r2SCAN+U+rVV10 gives orthorhombic CoCl2·H2O [Pna21, No. 33] an E above hull of 0.0 meV/atom and a theoretical density of 2.87 g/cm^3.
r2SCAN predicts that hexagonal AlZnLa3S7 [P63, No. 173] (remark: signs depend on the cell's orientation) has a r33 (ionic) of 0.94 pm/V, a r13 (ionic) of -0.97 pm/V, a r51 (ionic) of 0.03 pm/V and a r41 (ionic) of -0.16 pm/V.
r2SCAN gives Nb 3d core electrons in A15 niobium-germanium (reference: niobium, in space group 229) a BE relative to E_F of 202.44 eV, a chemical shift of the core level of 0.14 eV, a ΔBE (initial-state contribution) of 0.18 eV and a screening correction to the initial-state core-level shift of -0.04 eV.
r2SCAN+rVV10 and r2SCAN predicts that rhombohedral Bi2Te3 (bismuth(III) telluride) [R3m, No. 160] has an elastic stiffness C11 of 58.2 GPa, an elastic stiffness C12 of 21.5 GPa, an elastic stiffness C13 of 17.1 GPa, an elastic stiffness C33 of 36.2 GPa, an elastic stiffness C44 of 14.8 GPa and an elastic stiffness C14 of 3.3 GPa.
r2SCAN predicts that monoclinic BaLa2IrO8 [P2/m, No. 10] (absolute temperature 300 K) has an a-axis κ_ph within one 100 nm crystallite of 2.4 W/m-K, a lattice thermal conductivity κ_L of an individual 100 nm crystallite along the b axis of 3.1 W/m-K and a lattice contribution to the thermal conductivity along c within one grain of size 100 nm of 1.9 W/m-K.
r2SCAN and r2SCAN+rVV10 gives CaCl2-type CaBr2 [Pnnm] a static k value of 6.7.
r2SCAN predicts that monoclinic ZnNaKP2O7 [P21/c, No. 14] (absolute temperature 300 K) has a κ_lat (a axis) of 1.0 W/m-K, a κ_L,b of 0.86 W/m-K and a lattice thermal conductivity along [001] of 0.72 W/m-K.
r2SCAN with spin–orbit coupling gives electron transport in 1:2 ordered perovskite barium magnesium tantalate a Seebeck coefficient α for a doping density of 1e+18/cm³ at 900 K of -714 μV/K, a Seebeck coefficient α for a doping density of 1e+19/cm³ at 900 K of -516 μV/K, a Seebeck coefficient α for a doping density of 1e+20/cm³ at 900 K of -326 μV/K and a Seebeck coefficient α for a doping density of 1e+21/cm³ at 900 K of -164 μV/K.